According to DFT (r2SCAN), LiCaSnN (lithium calcium tin nitride) in I4mm has an E_form of -0.7 eV atom⁻¹.